[PBEsol] MoRu4NbC6 in P-6m2, +1.5% uniaxial strain along [0001]: electronic DOS in a window of about ±0.4 eV centered on the Fermi energy = 0.520 states/eV per atom, elastic strain energy = 4.677 meV atom⁻¹, axial stress under uniaxial loading (tensile positive) = 9.832 GPa